Simulation summary

Crystal  Symmetry  Functional  Limiting carrier injection barrier from rutile TiO2 (HSE06) [eV]  HSE06 valence band offset Ev(rutile TiO2) − Ev(material) [eV]  CBO with respect to rutile TiO2 (HSE06, lowest-energy surface) [eV]
As3 Ga2 In1 Te1 Zn1 (010) surface  Pmn2_1, #31  band alignment (HSE06, as a correction to r²SCAN+rVV10)  -3.24  -3.24  0.90